First-principles data

Cs₃PO₂S₂ (#44) / rev-vdW-DF2 / theoretical direct band gap: 2.919 eV